monolayer MoS₂, one impact of a neutral 5 eV Cl atom, incident along the normal, on a line that passes 1.44 Å from S at the top and 1.89 Å from S at the top, slab at 0 K, at the moment of the greatest force on the projectile by r²SCAN molecular dynamics (remark: one trajectory, not a mean) => F_net on the projectile 10.7 eV/Å, projectile distance to the closest sulfur atom 1.79 Å, depth of the projectile relative to the highest host atom (positive below, negative above) -1.06 Å, E_kin of the projectile 0.48 eV
fluorinated m-HfO₂(-111) slab with F coverage of 18.3 nm⁻², one impact of a neutral 25 eV Ar atom, incident along the normal, aimed at a point 0.1 Å from the middle of the widest gap between the top atoms, on a line that passes 1.73 Å from F 1.0 Å above the top and 1.85 Å from F 0.3 Å above the top, slab at 0 K, at the moment of the greatest force on the projectile by r²SCAN molecular dynamics (remark: one trajectory, not a mean) => F_net on the projectile 59.5 eV/Å, projectile distance to the closest hafnium atom 1.64 Å, depth of the projectile relative to the highest host atom (positive below, negative above) -1.03 Å, E_kin of the projectile 3.56 eV
amorphous SiO₂ with 1.4 free OH groups per nm², one impact of a neutral 25 eV H atom, incident along the normal, aimed at a point 0.1 Å from the highest Si atom, on a line that passes 1.28 Å from O at the top and 1.96 Å from H 0.1 Å above the top, slab at 0 K, at the moment of the greatest force on the projectile by r²SCAN molecular dynamics (remark: the pseudopotentials make the closest collision's repulsion too low; one trajectory, not a mean; a learned potential made the glass) => F_net on the projectile 93.8 eV/Å, projectile distance to the closest silicon atom 0.71 Å, depth of the projectile relative to the highest host atom (positive below, negative above) 0.28 Å, E_kin of the projectile 0.90 eV
bare (0001) face of Ru, one impact of a neutral 25 eV Cl atom, at normal incidence, aiming point 0.1 Å from the highest Ru atom, line of incidence 0.10 Å from surface Ru and 1.48 Å from Ru at a depth of 2.0 Å, substrate at 0 K, when the force on the projectile peaks by r²SCAN molecular dynamics (remark: one trajectory, not a mean) => F_net on the projectile 90.6 eV/Å, projectile distance to the closest ruthenium atom 1.39 Å, depth of the projectile relative to the highest host atom (positive below, negative above) -1.32 Å, E_kin of the projectile 1.57 eV
bare Pt(111), one impact of a neutral 6.8 eV Xe atom, incident at 30° from the normal, on a line that passes 0.61 Å from Pt at the top and 0.42 Å from Pt 2.3 Å below the top, slab at 0 K, at the moment of the greatest force on the projectile by r²SCAN molecular dynamics (remark: one trajectory, not a mean) => F_net on the projectile 13.5 eV/Å, projectile distance to the closest platinum atom 2.14 Å, depth of the projectile relative to the highest host atom (positive below, negative above) -1.62 Å, E_kin of the projectile 1.34 eV
H-passivated 2×1 Si(100) surface with each dimer atom capped by a single H, one impact of a neutral 25 eV Ar atom, incident along the normal, on a line that passes 0.35 Å from H 1.4 Å above the top and 0.28 Å from Si at the top, slab at 0 K, at the moment of the greatest force on the projectile by r²SCAN molecular dynamics (remark: one trajectory, not a mean) => F_net on the projectile 26.5 eV/Å, projectile distance to the closest silicon atom 1.61 Å, depth of the projectile relative to the highest host atom (positive below, negative above) -1.18 Å, E_kin of the projectile 7.36 eV
(0001) surface of graphite, one impact of a neutral 14 eV Ar atom, projectile launched 45° from the normal, aimed to miss one top-layer carbon atom by 1.47 Å and another by 0.92 Å, 0 K substrate, taken when the projectile feels the strongest force by r²SCAN molecular dynamics (remark: one trajectory, not a mean) => F_net on the projectile 12.4 eV/Å, projectile distance to the closest carbon atom 2.02 Å, depth of the projectile relative to the highest host atom (positive below, negative above) -1.72 Å, E_kin of the projectile 7.75 eV
bare Cu(111), one impact of a neutral 25 eV F atom, incident along the normal, aimed at a point 0.1 Å from the highest Cu atom, on a line that passes 0.10 Å from Cu at the top and 1.36 Å from Cu 2.1 Å below the top, slab at 0 K, at the moment of the greatest force on the projectile by r²SCAN molecular dynamics (remark: the pseudopotentials make the closest collision's repulsion too low; one trajectory, not a mean) => F_net on the projectile 118.2 eV/Å, projectile distance to the closest copper atom 1.08 Å, depth of the projectile relative to the highest host atom (positive below, negative above) -1.01 Å, E_kin of the projectile 0.62 eV